Simulation summary

Q: What does r2SCAN give for ordered HgSe0.125S0.375Te0.5 (C2, no. 5)?
A: The unit-cell edge length a is 8.904 angstrom, the lattice constant b is 12.53 angstrom, the lattice constant c is 8.904 angstrom, the density ρ is 7.657 g/cm³, the mean nearest-neighbour (NN) spacing is 2.656 angstrom and the conventional unit cell angle β is 90.01 degrees.

Task: estimate the PBEsol+DMFT result for Ni3Sb (P63/mmc, no. 194) (at 20 GPa).
Answer: largest paramagnetic-state d-shell local moment at long times 0.062 μB, largest instantaneous d-shell moment m_inst 0.956 μB and ratio of the quasiparticle effective mass to the band mass 1.379

Task: estimate the PBEsol result for BaLaBS4 (C2/m, no. 12).
Answer: effective mass of electrons 0.79 mₑ

Task: estimate the HSE06 result for Cu2GeP2 (I-42d, no. 122).
Answer: computed electronic band gap 0.00 eV